DFT results

[HSE] ErTi3N4 (P63/mmc): average volume per atom = 10.3 Å3/atom
[r²SCAN] TaNb₁₀ (C2/m), under biaxial strain of +0.5% in the (001) plane: distance from Nb to its farthest first-shell neighbor = 2.896 Å, out-of-plane strain normal to (001) = -0.795 %